## Ge interstitial near the interface between HfO2/SiO2 and Si0.75Ge0.25(001) strained to Si, 0.9 Å into the Si0.75Ge0.25 from interface 4, the lower (001) face of Si0.75Ge0.25 against SiO2, bonded to 3 O at charge +2, bonded to 2 Si at charge -1
HISS results
remark: one site in one model; a metastable level in HSE06; the same calculation in HSE06 missed its lab check
thermodynamic charge-state transition energy (+1/0) from the valence band top of Si0.75Ge0.25: 0.04 eV

## amorphous Ga-Zn oxide (Ga:Zn = 1:2), Zn atom (bonded to 4 O at 1.87 to 2.45 Å), defect-free, quenched sample 5
r²SCAN results
remark: such values missed their lab check; a learned potential made the glass
⁶⁷Zn NQCC (C_Q): 48.9 MHz
EFG asymmetry parameter η: 0.28

## diamond-cubic Ge [Fd-3m], B on Ge's site next to interstitial Li, in its lowest form at each charge
HSE06 results
defect relaxation volume for q = 0: -15.3 Å³
slope of the defect formation energy versus biaxial strain in the (001) plane (tensile positive) for charge state 0: 90 meV/%
minimum ∂E_form/∂ε over orientations, uniaxial tension along [110] with lateral relaxation, charge state 0: 39 meV/%
dE_f/dε for uniaxial stress ∥ [110] (ε > 0 in tension, q = 0, max. over orientations): 49 meV/%

## amorphous In-Ga-O with In:Ga = 1:5, O atom (bonded to 3 Ga; 2.98 Å from the defect) at an O vacancy (charge 0; the missing O was bonded to 1 In and 2 Ga; nearest metals Ga at 1.5 Å, Ga at 1.7 Å, In at 2.2 Å, Ga at 3.5 Å and Ga at 3.6 Å)
HSE06 on r2SCAN geometries results
remark: such values missed their lab check; a learned potential made the glass; the sign means little, as η is near 1
¹⁷O quadrupolar coupling constant C_Q: 4.67 MHz

## wurtzite GaN [P63mc], Zn on Ga's site next to interstitial F, in its lowest form at each charge
HSE06 results
remark: a charge isn't stable at this strain; not checked against measurements
thermodynamic transition level ε(0/-1) relative to the valence band maximum under +2% biaxial strain in the (001) plane: 1.442 eV

## acid dissociation [Ag(C3H2O4)(H2O)]⁻ ⇌ [Ag(C3H2O4)(OH)]²⁻ + H⁺ in aqueous solution, ligand, in any protonation state: malonate
PBE0-D3(BJ)/SMD//B3LYP-D4 with 12 explicit outer waters results
remark: the same calculation in ωB97M-V/SMD missed its lab check; the method's mean absolute error on like measurements is 2.2 log units
pK_a at 25 °C: 11.2

## 6-coordinate surface site on α-AlF3(01-12), reaction Al* + 3 F* + 3 Hacac(g) → Al vacancy + Al(acac)3(g) + 3 HF(g) at a top Al atom (originally bonded to 6 F), 1.92 nm² slab cell
rev-vdW-DF2//r2SCAN+rVV10 results
remark: r2SCAN+rVV10 missed its lab check on which materials etch
energy change of the overall reaction per etched atom: 3.91 eV

## α-cristobalite SiO2(101) with 4.9 single silanols per nm², band of the bend of OH bonded to Si (mixed with the Si-O stretch of OH bonded to Si; motion of the slab's own bonds; the 2nd highest in wavenumber of 3 such; one mode per cell) at the reacting site after the step Ge-O-H* + HfCl4 → Ge-O-HfCl3* + HCl (earlier: GeCl4 binds at O-H and loses Cl as HCl, then H2O replaces the grafted group's Cl with OH, releasing HCl (three times)), 1.6 nm² cell
r2SCAN+rVV10 results
remark: such values missed their lab check in r2SCAN+rVV10; the product may have lower forms
vibrational frequency in the harmonic approximation: 960 1/cm

## a free-standing (001) film of 6 cation layers cut from antipolar orthorhombic (Pbca) HfO2, indexed on a 10.0 × 5.2 × 5.0 Å cell, bare, doped with 1 Si for Hf per 52 Å² cell, dopants in the outermost cation layer
r2SCAN+rVV10 results
remark: not checked against measurements
mean effective coordination number (ECoN) of Si: 4.9
mean Si–ligand bond length: 1.728 angstrom
average Bader charge of Si: 3.21 e
mean change in the vectors of bonds distant from the dopant sites: 0.01 angstrom

## monoclinic HfO2(-111) hydroxylated to 2.3 bridged and 2.3 terminal OH groups/nm², Ta atom (in C8H20N2OTa; bonded to 2 N and O, and to 2 O of the surface) of the adsorbed product of the step O-Ta(NtBu)(NEt2)2* + H2O → O-Ta(NtBu)(NEt2)(OH)* + HNEt2 (earlier: Ta(NtBu)(NEt2)3 binds at O-H and loses NEt2 as HNEt2), adsorption density 0.76 nm⁻²
HSE06 ΔSCF on r2SCAN+rVV10 geometries results
remark: its lab check passed, but had no case like this; its calibration, in a metal, may not carry over; the product may have lower forms; less sure for a transition metal in a compound
binding energy Eb of the tantalum 4f7/2 level with respect to the vacuum level of the surface without adsorbates (calibrated to one measured line): 30.23 eV

## the reaction Al(C2H5)(EtCp)* → Al(EtCp)* + C2H5* on Al/Ru-terminated RuAl(110)
optB88-vdW//rev-vdW-DF2 results
remark: the same calculation in rev-vdW-DF2 missed its lab check; an adsorbate's ring lies on the surface, and has nearly left its metal
transition-state energy relative to the adsorbed reactant: 0.57 eV

## GaInZnO4 [R3m], Ce replacing Zn (Ce_{Zn}), ordered host, 1×10²⁰ defects per cm³ in charge state +2, excluding free-carrier scattering
r2SCAN + T-matrix and Boltzmann transport results
remark: this method missed its lab check on dopants that give free carriers; the real, disordered material conducts heat much less well
average inverse relaxation time for phonon-defect scattering at 0.5 THz (mass term only): 0.0073 ns⁻¹
average inverse relaxation time for phonon-defect scattering at 1 THz (mass term only): 0.15 ns⁻¹
average inverse relaxation time for phonon-defect scattering at 1.5 THz (mass term only): 1.2 ns⁻¹
average inverse relaxation time for phonon-defect scattering at 2 THz (mass term only): 7.9 ns⁻¹
average inverse relaxation time for phonon-defect scattering at 3 THz (mass term only): 39 ns⁻¹
average inverse relaxation time for phonon-defect scattering at 4 THz (mass term only): 41 ns⁻¹

## amorphous In-Ga-O with In:Ga = 1:2, O atom (neighbours Ga at 1.90 Å (which has 4 O), In at 2.21 Å (5 O), In at 2.21 Å (6 O), In at 2.44 Å (4 O); 3.49 Å from the defect) at an O vacancy holding one H (charge 0; as H on metal; the missing O was bonded to 1 In and 2 Ga; nearest metals Ga at 1.7 Å, In at 2.1 Å, Ga at 2.4 Å, In at 3.0 Å and Ga at 3.6 Å)
HSE06 on r2SCAN geometries results
remark: a learned potential made the glass; it may ionize in a larger cell; this form is never the stable one in HSE06
s-like net spin within the atom's PAW radius: 0.014 electrons
α minus β p-electron population in the atom's PAW sphere: 0.072 electrons

## AlAs [F-43m], C substituting for As at the Al core of a 90° Shockley partial, Burgers vector 1/6⟨112⟩, line along ⟨110⟩, glide plane (111), core structure: glide set, with the double-period reconstruction, one defect per 16.1 Å of line
HSE06 on r2SCAN geometries results
remark: the same calculation in r2SCAN missed its lab check in Si; includes the potential of a charged line, which depends on the cell
defect–dislocation binding energy at EF = EV + 0.94 eV, positive for attraction: 0.96 eV
defect–dislocation binding energy at EF = EV + 1.68 eV, positive for attraction: 0.05 eV

## As2Se3 in non-crystalline form, one H2 molecule, saddle-point configuration at one amorphous cell's bottleneck, nearest atom 2.31 Å from the bottleneck center in the gas-free matrix, minimum penetrant–matrix distance H–Se 2.45 Å
r2SCAN+rVV10 results
remark: a learned potential made the glass; a lower path may be missing
overall charge on the molecule by Bader partitioning: -0.04 e
intramolecular bond length: 0.749 angstrom
largest atomic displacement u_max (glass atoms only): 0.45 angstrom
glass deformation energy E_def: 0.19 eV

## Ru(CO)4 adsorbed on Ru/Si-terminated CsCl-type RuSi(110) precovered with 14.4 Si per nm², 0.97 nm² cell
rev-vdW-DF2 results
remark: an adsorbed state may be short-lived
shortest Ru–Si bond length between adsorbate and surface: 2.44 angstrom
shortest C–Si bond length between adsorbate and surface: 2.08 angstrom
longest Ru-C bond length in the adsorbate: 2.14 angstrom
longest C-O bond length in the adsorbate: 1.20 angstrom